Computed values

DFT-HSE06 gives Ni$_\text{i}$ in zinc(II) selenide (ZnSe) (remark: a lower state may be missing; this method missed its lab check on levels) an emission FWHM at 300 K for hole capture in charge state 0 of 0.34 eV. DD-RSH-CAM predicts that In$_\text{Ge}$ in cristobalite-like germanium(IV) selenide (I-42d, tetragonal) (remark: a lower state may be missing; a charge may not be stable; this method missed its lab check on levels) has an emission FWHM at 300 K for electron capture in charge state 0 of 0.31 eV. DFT-HSE06 predicts that B on Te's site in 2H-MoTe2 (P63/mmc) has an emission FWHM at 300 K for electron capture in charge state 0 of 0.21 eV. DD-RSH-CAM gives Cu on Ti's site in tetragonal PbTiO3 (P4mm) (remark: this method missed its lab check on levels) an emission FWHM at 300 K for electron capture in charge state -1 of 0.59 eV.